Computed values

According to rev-vdW-DF2//r2SCAN+rVV10, the reaction SiMe3(NEt2) → SiMe3* + NEt2* (with one of the surface's OH pulled off it and onto the Si, so that the unit has no bond to the surface; SiMe3(NEt2) = (diethylamino)trimethylsilane) on amorphous HfO2 with 6.7 OH per nm² (1.19 nm² cell) (remark: not checked against measurements; a product has no bond to the surface, and might desorb; one patch of a glass that a learned potential made) has an E(adsorbed products) − E(separated reactants) of -0.39 eV.